Computed values

r2SCAN meta-GGA gives BaAg₂As₂ in I4/mmm a magnetic moment per atom of 0.00 Bohr magnetons per atom.